1. IrScS3 (Pnma): HSE06 theoretical band gap 1.7 eV
2. Ta5HfC3 (P31m): r²SCAN theoretical band gap 0.0 eV
3. HfB2O5 (Pbcn): HSE06 theoretical band gap 6.9 eV
4. Cs2Pb2O3 (Pnna): HSE06 theoretical band gap 2.3 eV
5. Al2Zn10Y (Fmmm): r²SCAN theoretical band gap 0.0 eV
6. Re2PdO8 (C2221): HSE06 theoretical band gap 3.0 eV
7. Zn7MgO8 (Cm): HSE06 theoretical band gap 2.8 eV
8. Co2CsS2 (I4/mmm): r²SCAN theoretical band gap 0.0 eV
9. aluminium arsenide (AlAs) (Pbam): HSE06 theoretical band gap 2.3 eV; vs lab value: AlAs (phase not stated): band gap 2.2 eV (at 0 or 4 K)
10. TcNbS4 (Pmma): HSE06+D3 theoretical band gap 0.7 eV
11. Lu3YO6 (R3): HSE06 theoretical band gap 6.0 eV
12. Th5In3B (P63/mcm): PBEsol theoretical band gap 0.0 eV
13. bismuth vanadium tetraoxide (BiVO4) (P21/c): HSE06 theoretical band gap 3.6 eV
14. Na4Zn3As3O12Cl (P-43n): HSE06 theoretical band gap 5.2 eV
15. Zn3BaO4 (Cmc21): HSEsol theoretical band gap 3.4 eV
16. copper monoiodide (CuI) (C2/m): HSE06 theoretical band gap 1.1 eV; vs lab value: CuI (sphalerite, F-43m): band gap 3.06 eV (298 K)